Computed values

Compound & Symmetry & Method & Magnitude of e²qQ/h at the Zn site [MHz] & Highest NQR transition frequency for Zn [MHz] & Main component Vzz of the EFG tensor at B [×10²¹ V/m²] & EFG asymmetry parameter η at the B site & Magnitude of e²qQ/h at the B site [MHz] & Highest NQR transition frequency for B [MHz] \\
\hline
rhombohedral CsZn2(BO3)F2 & R32 & r²SCAN & 6.88 & 2.06 & 2.58 & 0.00 & 2.53 & 1.26 \\